Computed values

HSE run on NiMnSc2O6 (space group No. 14) finished: calculated bandgap energy = 3.13 eV
HSE run on ScIrH3 (space group Cmcm) finished: calculated bandgap energy = 0.00 eV
HSE run on BaAg2GeS4 (space group No. 121) finished: calculated bandgap energy = 1.66 eV; vs measured: band gap 2.02 eV (tetragonal)
HSE run on Na4Pu3HfTe8 (space group No. 166) finished: calculated bandgap energy = 0.00 eV